Computed values

Na4TiO4 in P-1 by DFT-PBEsol → density 2.679 g cm⁻³, nearest-neighbor distance averaged over all atoms 2.052 Å, cell length a 5.740 Å, unit-cell parameter b 5.754 Å, c-axis lattice parameter 8.681 Å, average bond length from Ti to its 4 closest atoms 1.830 Å
Cu₂Ni₅Co in Pm by DFT-PBEsol → density 9.403 g cm⁻³, nearest-neighbor distance averaged over all atoms 2.434 Å, cell length a 4.268 Å, unit-cell parameter b 2.455 Å, c-axis lattice parameter 8.198 Å, conventional unit cell angle β 99.77 °
SnAl₂Cd₃O₈ in Cm by DFT-PBE → density 5.928 g cm⁻³, nearest-neighbor distance averaged over all atoms 2.002 Å, cell length a 18.29 Å, unit-cell parameter b 3.336 Å, c-axis lattice parameter 5.904 Å, conventional unit cell angle β 97.13 °
BaSr3S6 in Imm2 by DFT-r2SCAN → density 3.724 g cm⁻³, nearest-neighbor distance averaged over all atoms 2.642 Å, cell length a 5.842 Å, unit-cell parameter b 5.872 Å, c-axis lattice parameter 15.40 Å, average bond length from Ba to its 5 closest atoms 3.121 Å